DFT results

When trigonal Al2NP in P3m1 (at p = 15 GPa) is calculated with DFT-LDA, the volume is 13 Å³ per atom.
When cubic VW in Pm-3m is calculated with GGA-PBEsol, the volume is 14 Å³ per atom.
We ran GGA-PBEsol on tetragonal Pb4SnSe5 in I4/mmm and found that its volume is 28 Å³ per atom.
When tetragonal NaAgHgTe2 in P-4m2 is calculated with PBE+D3(BJ), the volume is 30 Å³ per atom.